Computed values

At the DFT-LDA level, the (110) surface of CuZnAs in F-43m (8.1 Å film) (remark: doubtful: it includes the strain energy of another functional's geometry) shows a surface energy of 0.96 J/m2.
According to r2SCAN meta-GGA, Nb3Sn2V4 in No. 164 has a lattice constant a of 4.523 Å, a lattice constant c of 8.342 Å, a density of 8.089 g/cm³, a mean distance to the nearest neighbour of 2.655 Å and a shortest distance between two atoms of 2.463 Å.
According to DFT-LDA, a neutral Si-on-Co antisite (next to 8 Si) in MoCo3Si5 in I-4m2 (36-atom cell) has a density of states within about 0.4 eV of the Fermi level of 0.354 states/eV per atom.
According to DD-r2SCANH, F13KSb4 in No. 82 has a computed widest gap near the Fermi level of 8.442 eV and a computed gap between filled and empty levels of 8.442 eV.